When monoclinic Cs2CeCl4F2 [No. 12] is calculated with r²SCAN+rVV10, the EFG tensor eigenvalue Vzz for Cl is 3.80 ×10²¹ V/m², the quadrupole asymmetry parameter for chlorine is 0.67, the magnitude of e²qQ/h at the Cl site is 7.51 MHz, the highest Cl NQR frequency is 4.03 MHz, the EFG tensor eigenvalue Vzz for F is 2.51 ×10²¹ V/m² and the quadrupole asymmetry parameter for fluorine is 0.46.

When tetragonal NaCu2AsS4 [No. 121] is calculated with DFT-r2SCAN, the effective mass of electrons is 0.61 m0.

When tetragonal CeMg [No. 123] is calculated with DFT-r2SCAN, the unscreened Drude plasma frequency ħω_p is 2.83 eV, the minimum unscreened ħω_p over polarizations is 2.74 eV, the energy of the lowest-lying plasmon is 10.85 eV, the plasmonic figure of merit −ε′/ε″ at 633 nm is 0.20, the absorptance averaged over the solar spectrum in the opaque limit is 41 % and the T_lum (film thickness 10 nm) is 29 %.

We ran DFT-r2SCAN on triclinic As2P [No. 1] and found that its electron effective mass me* at 15° to [111] is 0.12 m0, its electron effective mass me* at 7° to [1−1−1] is 0.59 m0 and its electron effective mass me* at 6° to [01−1] is 1.9 m0.

We ran DFT-r2SCAN on Co2Pt2GeSi [P4mm] and found that its formation enthalpy is -0.3 eV atom⁻¹.

We ran DFT-r2SCAN on rhombohedral Ca2AsP [No. 160] and found that its r²SCAN bandgap excluding SOC is 0.21 eV.

When rhombohedral Hf2VCr3 [No. 166] is calculated with DFT-r2SCAN, the N(EF) with SOC is 0.75 per eV per atom and the cohesive energy per atom with spin-orbit coupling (SOC) is 4.47 eV atom⁻¹.

When rhombohedral BaAu12Al6 [No. 166] is calculated with DFT-r2SCAN, the Ba 5d partial density of states at the Fermi level per eV per Ba atom is 0.45, the Au 5d partial density of states at the Fermi level per eV per Au atom is 0.078 and the Al 3p partial density of states at the Fermi level per eV per Al atom is 0.34.

We ran r²SCAN+rVV10 on rhombohedral Bi2Po2Se [No. 166] and found that its EFG tensor eigenvalue Vzz for Bi is 1.13 ×10²¹ V/m², its quadrupole asymmetry parameter for bismuth is 0.00, its magnitude of e²qQ/h at the Bi site is 11.5 MHz, its highest Bi NQR frequency is 1.91 MHz, its EFG tensor eigenvalue Vzz for Po is 6.84 ×10²¹ V/m² and its quadrupole asymmetry parameter for polonium is 0.00.

When rhombohedral Ag5I4Cl [No. 160] is calculated with r²SCAN+rVV10, the formation enthalpy is -0.3 eV atom⁻¹.

We ran DFT-r2SCAN on AgBi2F8 [C2/m] and found that its hole effective mass along c is 2.5 m0, its b-axis hole mass mh,b is 2.6 m0 and its hole effective mass perpendicular to the bc plane is 34 m0.

When V5W2Cr2 [P-1] is calculated with DFT-r2SCAN, the Cr spin moment magnitude (with SOC) is 1.80 Bohr magnetons.